crystal & system & theory & remark & shortest N-W bond length between adsorbate and surface [Å] \\
\hline
NH2 adsorbed on bare WC(0001), ending in W & coverage 1.14 per nm², intact & vdW-DF2 & at best metastable, as a reacted form is lower in r2SCAN+rVV10 & 2.24 \\